Computed values

## YBi3O4Se2 [Amm2, #38]
DFT (PBEsol) results
bulk modulus: 85 GPa

## Y2SiS [I41/amd]
MACE-MPA-0 (machine-learned potential) results
bulk modulus: 77 GPa

## HfSn2S6 [R-3, #148]
rVV10 results
bulk modulus: 35 GPa

## La2RhAu [R3m]
DFT (PBEsol) results
bulk modulus: 67 GPa

## HfTi2Mo [Immm, #71]
DFT (PBEsol) results
bulk modulus: 134 GPa

## Mg3AuZn2 [P4/mmm]
DFT (PBEsol) results
bulk modulus: 64 GPa

## Al4Se3SH4 [P1, #1]
rVV10 results
bulk modulus: 18 GPa

## KNa2P [Fm-3m, #225]
PET-OMat-S+D3(BJ) (machine-learned potential) results
bulk modulus: 26 GPa